Calculated properties

r2SCAN+U gives NiV2O6 (C2/c) (at 300 K) a frequency at which the normalised accumulated lattice thermal conductivity for 100 nm crystallites reaches 50% of 89 cm⁻¹ and a frequency at which the normalised accumulated lattice thermal conductivity for 100 nm crystallites reaches 90% of 568 cm⁻¹.
r2SCAN+U and HSE06 gives Ag<sub>2</sub>CaCoF<sub>6</sub> (#14) a static k value of 8.